Crystal  Space group  Case  Functional  Remark  Result
amorphous HfO2 with 6.7 F per nm²  -  reaction Hf* + 4 F* + 2 SiBr4(g) → Hf vacancy + HfF2Br2(g) + 2 SiFBr3(g) at a top Hf atom (originally bonded to 5 F and 1 O), 1.19 nm² cell  ωB97M-V//r²SCAN+rVV10  r2SCAN+rVV10 missed its lab check on which materials etch; one patch of a glass that a learned potential made; the surface is metastable, as it has a lower form  energy of the overall reaction per atom removed 3.79 eV
interstitial Ti inside the layer in free-standing monolayer 2H-MoTe2  -  -  HSE06  not checked against measurements  binding energy of the free neutral atom to the sheet (positive if bound) 3.81 eV
the gas-phase reaction CoCp(CO)(NMe3) → CoCp(CO) + NMe3  -  -  a collision-limit estimate on ωB97M-V//PBE0-D3(BJ)  not checked against measurements; a ground state's spin is unsure  log10 of an upper bound on the high-pressure rate constant in s⁻¹ at 200 °C 11.0; log10 of an upper bound on the high-pressure rate constant in s⁻¹ at 300 °C 12.2; log10 of an upper bound on the high-pressure rate constant in s⁻¹ at 400 °C 13.0
single Rh adatom at an A-type step on Rh(111) with In in every other edge site  -  -  PBEsol  the same calculation in r2SCAN+rVV10 missed its lab check on metal adatoms; the added element's arrangement is assumed  adatom adsorption energy at the lower step edge, referenced to the isolated atom (negative if bound) -6.179 eV
gas-phase reaction SiCl4(NCMe) → SiCl4 + MeCN  -  NCMe: acetonitrile  PBE0-D3(BJ)  not checked against measurements; a ligand is only loosely held  bond dissociation enthalpy (BDE) at 298 K 7.3 kJ/mol; reaction entropy ΔS_r (298 K, 1 bar) 103 J/(mol K)
zinc-blende InAs  F-43m  N on As's site, neutral  PBEsol  -  N-In bond length (4 nearest In atoms) 2.28 Å
a-Al2O3 with a surface OH coverage of 7.2 per nm²  -  reaction O-H* + Hf(NEtMe)4 → O-Hf(NEtMe)3* + HNEtMe (Hf(NEtMe)4 = tetrakis(ethylmethylamido)hafnium), 10 Pa gas pressure, 2.22 nm² cell  transition-state theory on ωB97M-V//r²SCAN+rVV10  r2SCAN+rVV10 missed its lab check on sticking probabilities; an upper limit; includes a surface proton's move; no saddle was found; one patch of a glass that a learned potential made; the slab has a lower form; with estimated vibrations  log10 of the net rate per site in s⁻¹ at 150 °C, for this reaction in the absence of competing ones 4.1; log10 of the net rate per site in s⁻¹ at 250 °C, for this reaction in the absence of competing ones 4.1; log10 of the net rate per site in s⁻¹ at 350 °C, for this reaction in the absence of competing ones 4.0; log10 of the net rate per site in s⁻¹ at 450 °C, for this reaction in the absence of competing ones 4.0
the gas-phase reaction Al(NEt2)3 → AlH(NEt2)2 + EtN=CHMe  -  -  CCSD(T)//PBE0-D3(BJ)  not checked against measurements  H_TS − H_reactants at 298 K, single step 158.5 kJ/mol
one Ru atom on free-standing pristine monolayer h-BN, at 2% biaxial tension  -  at the transition state for passing through  r²SCAN+rVV10  -  out-of-plane distance from the center plane of the sheet 0.16 Å; q_Bader(Ru) 0.30 e; local magnetic moment on the Ru atom from Hirshfeld partitioning 1.47 Bohr magnetons; spin moment of the whole cell (N↑ − N↓) 2 Bohr magnetons; nearest-neighbor Ru–B distance 1.91 Å; nearest-neighbor Ru–N distance 1.95 Å
non-crystalline Ga2O3  -  Ga atom (neighbours O at 1.83, 1.89, 1.93, 2.02 and 2.07 Å; nearest metal Ga at 2.90 Å; 5.22 Å from the defect) at an O vacancy (charge +1; the missing O was bonded to 3 Ga; nearest metals Ga at 1.9 Å, Ga at 2.3 Å, Ga at 2.5 Å, Ga at 2.7 Å and Ga at 2.9 Å)  HSE06 on r²SCAN geometries  a learned potential made the glass; the structure isn't a minimum in HSE06; this form is never the stable one in HSE06  s-channel spin population in the atom's projector augmented-wave sphere 0.002 electrons; p-projected spin density integrated over the atomic PAW sphere 0.001 electrons; d spin density integrated over the atom's PAW sphere 0.001 electrons
H-free amorphous silicon oxycarbide with 9 at.% C (Si42C10O64 model)  -  one CO molecule, passing through one cell's bottleneck, a ring of 6 Si, 1 C and 5 O, centre 1.78 Å from the closest atom of the undisturbed matrix, closest approach of guest C to host O 2.30 Å  r²SCAN+rVV10  not checked against measurements; the glass is a bond-switching model; for the intact gas, which may also react with the glass  permeation barrier (highest point on the lowest-barrier path through the glass, relative to the free gas) 2.50 eV; migration energy E_m (deepest site to the peak of the lowest-barrier path across the glass) 2.85 eV; permeation-barrier zero-point correction ΔE_ZPE 0.07 eV
gas-phase reaction InH2(OiPr) → InH3 + Me2CO  -  -  r²SCAN-D4//PBE0-D3(BJ)  not checked against measurements  ΔH_rxn at 298 K 88.4 kJ/mol
the reaction CHCHCHCHCH* → CHCHCHCH* + CH* on N/Ti-terminated TiN(100)  -  -  rev-vdW-DF2  not checked against measurements  reaction energy at infinite separation of the adsorbed species 1.11 eV
isolated neutral N–Ti diatomic system  -  head-on impact, CM-frame energies, lowest electronic state obtained  scalar-relativistic CCSD(T)  not checked against measurements  minimum approach distance at an energy of 1 eV 1.210 Å; minimum approach distance at an energy of 3 eV 1.166 Å; minimum approach distance at an energy of 10 eV 1.062 Å; minimum approach distance at an energy of 30 eV 0.914 Å; minimum approach distance at an energy of 100 eV 0.724 Å; minimum approach distance at an energy of 300 eV 0.543 Å
SiCl⁺ + SH⁻ channel in the electron-impact ion-pair dissociation of gas-phase SiCl(SH)  -  -  B2GP-PLYP-D3(BJ)//ωB97X-D3(BJ)  not checked against measurements  reaction threshold energy from thermochemistry at 0 K 8.69 eV
non-crystalline In-Ga oxide of metal composition In:Ga = 1:5  -  Ga atom (neighbours O at 1.82, 1.87, 1.90 and 1.92 Å; nearest metal Ga at 2.80 Å; 2.12 Å from the defect) at an O vacancy (charge +2; the missing O was bonded to 3 Ga; nearest metals Ga at 1.7 Å, Ga at 2.1 Å, Ga at 2.2 Å, Ga at 2.4 Å and Ga at 3.2 Å)  r2SCAN  not checked against measurements; a learned potential made the glass; without the cell's charged background, about 0.2 eV higher per unit of positive charge; with the core hole its sign may differ  ΔE_B(Ga 1s, initial state) with respect to the pristine-film Ga average 0.82 eV; ΔE_B(Ga 1s, initial state) with respect to the same site in the defect-free cell 0.88 eV